DFT results

Crystal; Symmetry; Method; Valence band complexity factor Nv*K* from HSE06; Minimum effective mass of holes over all directions at the HSE06 level [mₑ]; Largest principal hole effective mass (HSE06) [mₑ]; Smallest HSE06-calculated vertical energy distance from the hole band to the next band near the VB edge [eV]; Assured hole Fermi surface complexity factor (HSE06); Assured hole DOS mass mdh calculated with the HSE06 hybrid functional [mₑ]
Ga₂CaN₂; Pnnm; HSE06; 2.3; 0.28; 0.96; 1.39; 2.3; 0.80
VHgAg₃O₄; R3m; HSE06; 4.8; 0.90; 7.25; 0.07; 4.8; 5.44
BaSnO2; Cc; HSE06; 2.0; 0.46; 1.63; 2.07; 2.0; 1.07
HgZnBe2Te4; P-4m2; HSE06; 0.8; 0.27; 0.47; 0.18; 0.8; 0.28